- interstitial Cl near the interface of HfO2/SiO2 on Si(001) (model 2), 1.7 Å into the amorphous SiO2 from interface 4, the lower (001) face of Si against SiO2, bonded to 1 Si at charge +1, bonded to 1 Hf + 1 Si at charge -1, Fermi level at the VBM of Si, against Cl2 molecules: HISS (remark: one site in one model; its rebonding leaves an atom further out short of a bond; not converged with the cell's size; not checked against measurements) E_f (q = +1) -1.00 eV
- wurtzite ZnO [P63mc], Li on Zn's site next to Li on Zn's site, charge -1, spin 1/2, about C1 symmetry, nucleus: O with 4 Zn at 1.95 to 1.99 Å, 3.06 Å from the atom with the most spin: r²SCAN on HSE06 geometries ¹⁷O C_Q -0.61 MHz, net spin within the atom's Voronoi cell 0.036 electrons
- outward H diffusion at CoSi2(110) (Co/Si termination), the most weakly bound atom of an adsorbed layer of 9.9 H atoms/nm² (8 per cell), with the others left on the surface, from its most stable site up to 2.15 Å deep to that on the surface: BEEF-vdW on rescaled rev-vdW-DF2 geometries (remark: not checked against measurements; the saddle leads to a state with another adatom moved) overall activation barrier E_a (not ZPE-corrected) 0.12 eV
- gallium zinc oxide (amorphous, 1 Ga per 1 Zn), O atom (bonded to 1 Ga and 2 Zn at 1.80 to 1.95 Å) (the 3rd highest in coupling of 3 such), defect-free, quenched sample 6: r²SCAN with semicore states (remark: such values missed their lab check; a learned potential made the glass) ¹⁷O C_Q 4.19 MHz
- pristine Cu(110), ordered monolayer of the amine C4H11N (R-NH2 → RNH2*, R = butyl), 5.58 molecules per nm², 1 per cell: rev-vdW-DF2 (remark: this kind of calculation missed its lab check; such tilts were far too large) cant angle of the chains from the surface normal 8 degrees
- otherwise bare GaAs(110), reaction C2H5* + H* → C2H6(g) (recombinative desorption) at two bonded surface atoms (Ga-C2H5 and As-H), 1.35 nm² cell: r²SCAN+rVV10 transition-state Bader charge of the reacting As atom -0.56 e, transition-state Bader charge of the reacting Ga atom 0.85 e, transition-state Bader charge of the reacting H atom -0.02 e, transition-state Bader charge of the reacting C atom -0.34 e
- w-ZnO with 2.08% Zr and 2.08% compensating vacancies on the cation sublattice, stress-free, one quasi-random Zn46ZrO48 cell: r²SCAN+rVV10 (remark: this method missed its lab check) basal-plane high-frequency permittivity ε_∞,11, 3 ∥ c 4.34, high-frequency dielectric constant parallel to the c axis 4.40
- Al(CH3)3/Ru(0001) with 2.5 acac nm⁻² preadsorbed, 1.59 nm² cell, acac: acetylacetonate: rev-vdW-DF2 (remark: this method missed its lab check on clean surfaces; an adsorbed state may be short-lived) adsorption energy ΔE_ads (exothermic negative) -1.04 eV
- extra silver atom in H-free silicon oxycarbide glass containing 9% C, charge +1, Fermi level at mid-gap, mean over cells' lowest sites: r²SCAN (remark: not checked against measurements; the glass is a bond-switching model) heat of solution relative to bulk Ag 1.76 eV, solution energy relative to an isolated Ag atom -1.11 eV
- amorphous mixed oxide of indium, gallium and zinc in the atomic proportions 1:3:6, O atom (bonded to 2 Ga and 1 Zn; 2.87 Å from the defect) (the higher in coupling of 2 such) at an O vacancy holding one H (charge +1; as H on metal; the missing O was bonded to 1 Ga and 3 Zn; nearest metals Ga at 1.8 Å, Zn at 2.0 Å, Zn at 2.3 Å, Zn at 2.8 Å and Ga at 3.4 Å): LAK on r²SCAN geometries (remark: such values missed their lab check; a learned potential made the glass) ¹⁷O C_Q 4.75 MHz
- HfZrO4 (hafnium zirconate) [Pc, monoclinic], defect pair of a substitutional Al impurity at the Zr site and a substitutional Ta impurity at the Hf site, polar orthorhombic phase, Hf and Zr in alternate (001) planes, charge 0, atom: O with 1 Ta at 1.94 Å, 1 Zr at 2.06 Å and 1 Hf at 2.17 Å, 1.9 Å from the defect: PBEsol ΔSCF on r²SCAN geometries (remark: such values missed their lab check) O 1s core-level shift relative to the same site in the perfect crystal -0.14 eV, O 1s core-level shift with respect to the site-averaged pristine bulk value 0.08 eV
- 4H-SiC [P63mc], Ge on Si's site next to O on C's site, 4H polytype, charge +1, spin 1/2, on the hexagonal site of C and the quasi-cubic site of Si, about Cs symmetry, nucleus: Si with 4 C at 1.87 to 1.89 Å, 2.96 Å from the atom with the most spin, mean of 2 alike: r²SCAN on HSE06 geometries net spin within the atom's Voronoi cell 0.024 electrons
- Pca21-phase HfO2 with magnesium on 3.12% of its cation sites, 1.56% of its O sites vacant to compensate and a further 1.56% vacant without compensation, stress-free, one quasi-random Hf31MgO62 cell, uniform polarization reversal with oxygen crossing the cation planes, through Pbcm: r²SCAN (remark: the same calculation in r2SCAN+rVV10 missed its lab check; real films switch at far lower fields) intrinsic coercive field from max. dE/dP along the path, forward switching 18.2 MV/cm, backward-switching intrinsic E_c, from the steepest gradient of the energy–polarization path 17.8 MV/cm
- step CH3CH2I* → C2H5* + I* on hfac-precovered Rh(111) (1.3 hfac/nm²), 1.57 nm² cell, hfac: hexafluoroacetylacetonate: harmonic transition-state theory on RPBE//rev-vdW-DF2 (remark: any barrier to entering the layer is left out; further bonds break past the saddle) base-10 logarithm of the reaction probability per incident gas molecule at 300 °C, if not blocked by the layer -2.2
- Si (elemental silicon) [Fd-3m, cubic], interstitial K in the core of the full 60° dislocation, Burgers vector 1/2⟨110⟩, line along ⟨110⟩, glide plane (111), core structure: glide set, with a 5/7 ring and its core atoms paired along the line, one defect per 15.4 Å of line: HSE06 on r²SCAN geometries (remark: the same calculation in r2SCAN missed its lab check) E_b to the dislocation (E_b > 0 attractive), E_F − E_VBM = 0.23 eV 4.37 eV, E_b to the dislocation (E_b > 0 attractive), E_F − E_VBM = 0.73 eV 4.37 eV
- amorphous Ga-Zn oxide (Ga:Zn = 1:2), O atom (bonded to 4 Zn; 2.68 Å from the defect) at an O vacancy holding one H (charge -1; as H on metal; the missing O was bonded to 1 Ga and 3 Zn; nearest metals Zn at 1.3 Å, Ga at 1.7 Å, Zn at 2.0 Å, Zn at 2.1 Å and Zn at 3.2 Å): r²SCAN (remark: not checked against measurements; a learned potential made the glass; it may ionize in a larger cell; metals trap two of the electrons, and in HSE06 such forms are almost never as stable as charge +1; without the cell's charged background, about 0.2 eV higher per unit of positive charge; with the core hole its sign may differ) initial-state O 1s core-level shift (CLS) from the mean O binding energy in the defect-free film -0.36 eV, initial-state ΔBE(O 1s) vs. the same atom without the defect -0.49 eV
- indium zinc oxide (amorphous, 5 In per 1 Zn), In atom (neighbours O at 2.18, 2.24, 2.28, 2.34, 2.39 and 2.54 Å; H at 1.82 Å; nearest metal In at 3.26 Å; 1.82 Å from the defect) at an O vacancy with one H 2.3 Å away (charge 0; as H on metal; the missing O was bonded to 3 In; the metals nearest to the vacant site are In at 1.9 Å, In at 2.1 Å, In at 2.2 Å, In at 2.9 Å and In at 3.3 Å): HSE06 on r²SCAN geometries (remark: a learned potential made the glass; it may ionize in a larger cell; this form is never the stable one in HSE06) s-orbital spin population in the atom's PAW sphere 0.007 electrons, p spin population ρ_p inside the atom's PAW sphere 0.007 electrons, d-projected spin population within the atomic PAW sphere 0.003 electrons
- InGaZnO4 (indium gallium zinc oxide) [P2/m, monoclinic], defect pair of a substitutional W impurity at the In site and interstitial O, with its cations ordered, on the In site with 6 O neighbours at a mean 2.19 Å, net spin 0 μB at charge +3 and 1 μB at charge +2, in a metastable form at charge +2: HSE06 + one-dimensional multiphonon theory (remark: one charge is never the lowest (negative U); such values missed their lab check badly, and real capture can be far faster) electron trapping cross-section at 300 K, direct multiphonon mechanism, trap charge +3 before capture 1e-13 cm², electron trapping cross-section at 150 K, direct multiphonon mechanism, trap charge +3 before capture 2.4e-13 cm², electron trapping cross-section at 450 K, direct multiphonon mechanism, trap charge +3 before capture 6.1e-14 cm², electron trapping coefficient at 300 K via direct multiphonon emission, trap charge state +3 prior to capture 2.4e-06 cm³/s, apparent activation energy for thermally activated electron capture, from σ_n(T) near 300 K, capture at charge +3 -0.03 eV
- MoSi2 (moly disilicide) [I4/mmm, tetragonal], decohesion at a (001) layer of fluorine atoms substituting for silicon, C11b structure, 2.44 F per nm² or 1 per 4 primitive cells of the plane, neutral cell, cut between atomic planes 1.33 Å apart, with Si outermost on both sides: r²SCAN+rVV10 on r²SCAN geometries (remark: not checked against measurements) change in rigid work of separation per F atom relative to the pure crystal -2.28 eV, maximum traction under rigid separation (estimated at the r2SCAN peak-traction opening) 31.5 GPa, relative shift of the maximum traction from the pure-crystal value, estimated at the opening of maximum traction in r2SCAN -13.3 %
- single Ga atom on Se-deficient freestanding monolayer 1T-HfSe2, with a closest pair of Se atoms removed from the top and bottom surfaces: r²SCAN+rVV10 (remark: this method missed its lab check; may not be converged; the empty opening is metastable) energy at the penetration transition state, referenced to the free atom -2.51 eV, ΔE_TS for passing through the sheet (ref. bulk Ga) 0.52 eV, transition-state energy for passing through the sheet, relative to an adatom on the pristine sheet -0.34 eV
- amorphous HfO2/amorphous SiO2 heterostructure, Hf atom (bonded to 7 O at 2.01 to 2.37 Å; 4.6 Å from the defect's centre; 0.3 Å into the amorphous HfO2 from the interface) at interstitial H (charge +1; 1.3 Å into the amorphous HfO2 from the interface) in a stack: HSE06 ΔSCF (remark: atoms' shifts narrowly missed their lab check; one small model of the interface; includes a wider rearrangement of the stack; the frozen core made Hf's shifts 21% too large in test molecules) Hf 4f BE shift (reference: mean peak position inside the amorphous HfO2, defect absent) 1.03 eV
- the aqueous cleavage of the Si-Si bond of SiH(SiH3)2-SiH3 (a cluster model of silicon) by water, 4 further explicit waters, in pure water, direct path with no adduct: LC-ωPBE-D3(BJ)/SMD//B3LYP-D4 (remark: this method missed its lab check; the change with temperature is unreliable) log10 of the pseudo-first-order Eyring rate constant per bond in s⁻¹ at 80 °C in pure water -12.1, log10 of the pseudo-first-order Eyring rate constant per bond in s⁻¹ at 160 °C in pure water -9.1
- aqueous oxidation of the Ge-Ge bond of GeH3-GeH3 (a cluster model of germanium) by peracetic acid with HF, 3 further explicit waters, etchant at 1 mol/L, its parts already together, one-step oxidation: r²SCAN-D4/SMD//B3LYP-D4 (remark: this method missed its lab check) complexation free energy at 25 °C (reactant complex minus separated reactants) 27.8 kJ mol⁻¹, transition-state Gibbs free energy relative to separated reactants, formation of 2 Ge-O bonds with Ge-Ge and O-O cleavage and H transfer at 25 °C 95.7 kJ mol⁻¹, Gibbs free energy of the product complex relative to the separated reactants at 25 °C -332.7 kJ mol⁻¹
- 1T-hafnium(IV) sulfide [P-3m1, trigonal], Fe interstitial defect: r²SCAN+rVV10 with HSE06 band edges (remark: a lower state may be missing; a further charge may be stable) lowest thermodynamically stable charge state 0.00 e
- GeO2/Ge(111), Ge dangling bond (backed by three Ge) (charge -1; 0.5 Å into the Ge from the interface; nearest its centre are Ge at 0.0 Å, Ge at 2.5 Å and Ge at 2.5 Å) in a stack: PBEsol on HSE06 geometries (remark: atoms' shifts narrowly missed their lab check; one small model of the interface) defect-induced O 1s core-level binding-energy shift without final-state effects, for an individual atom 4.3 Å from the defect centre -0.23 eV
- amorphous mixed oxide of indium, gallium and zinc in the atomic proportions 2:1:3, O atom (bonded to 1 In, 2 Ga and 1 Zn; 3.30 Å from the defect) at an O vacancy with one H 3.7 Å away (charge +1; as H on metal; the missing O was bonded to 3 In and 2 Zn; the metals nearest to the vacant site are Zn at 2.2 Å, In at 2.2 Å, In at 2.3 Å, In at 2.5 Å and Zn at 2.5 Å): r²SCAN (remark: such values missed their lab check; a learned potential made the glass; the sign means little, as η is near 1) ¹⁷O C_Q 3.28 MHz, quadrupolar asymmetry parameter η_Q 0.92
- Al substituting for Ti at the Σ3 (112)[1-10] symmetric tilt grain boundary in rock-salt TiN, one solute atom per 0.88 nm²: r²SCAN (remark: not checked against measurements) impurity segregation energy at the most favourable site with respect to a substitutional lattice site in bulk TiN (negative = exothermic) -0.08 eV
- monoclinic gallium sesquioxide, defect pair of a substitutional Al impurity at the Ga site and a substitutional Ti impurity at the Ga site, charge 0, spin 1/2, on the Ga site with 6 O at a mean 2.00 Å and the Ga site with 6 O at a mean 2.00 Å, about C1 symmetry, nucleus: Ga with 4 O at 1.83 to 1.87 Å, 3.29 Å from the atom with the most spin: HSE06 net spin within the atom's Voronoi cell 0.003 electrons, s-orbital spin population in the atom's PAW sphere 0.002 electrons, p contribution to the site's PAW-sphere spin magnetisation 0.002 electrons
- gaseous AlCl2(NCO), name: dichloro(isocyanato)aluminium: G0W0@ωB97X-D3(BJ)//ωB97X-D3(BJ) (remark: not checked against measurements) binding energy of the occupied level numbered 2 from the HOMO, degenerate sets counted once 12.5 eV, binding energy of the occupied level numbered 3 from the HOMO, degenerate sets counted once 12.6 eV, binding energy of the occupied level numbered 4 from the HOMO, degenerate sets counted once 13.1 eV, binding energy of the occupied level numbered 5 from the HOMO, degenerate sets counted once 14.1 eV, binding energy of the occupied level numbered 6 from the HOMO, degenerate sets counted once 15.1 eV, binding energy of the occupied level numbered 7 from the HOMO, degenerate sets counted once 16.3 eV
- O-site N near the a-Al2O3/a-InGaZnO4 interface, 6.5 Å into the amorphous InGaZnO4 from interface 1: HISS (remark: one site in one model; shallow levels aren't counted; includes a wider rearrangement of the stack; a lower state of another sort isn't counted; its depth differs with its charge) q(E_F = E_VBM), a-InGaZnO4 7 e
- wurtzite aluminium nitride, defect pair of a substitutional Ca impurity at the Al site and a substitutional Si impurity at the Al site, charge +1, spin 1/2, about C1 symmetry, nucleus: Si with 4 N at 1.72 to 1.79 Å, part of the defect, 5.26 Å from the atom with the most spin: r²SCAN on HSE06 geometries net spin within the atom's Voronoi cell 0.000 electrons
- [Ce(C4H2O4)(H2O)8]+ in water, capped square antiprismatic, doublet, ligand bound by 1 carboxyl O; ligand, in any protonation state: maleate: ωB97M-V/SMD//B3LYP-D4 with no outer waters highest occupied orbital eigenvalue ε_H -8.933 eV, E_LUMO (possibly a diffuse state) 0.314 eV, solvation energy ΔE_solv in implicit solvent -625.3 kJ mol⁻¹, dipole moment in the center-of-mass frame 33.77 D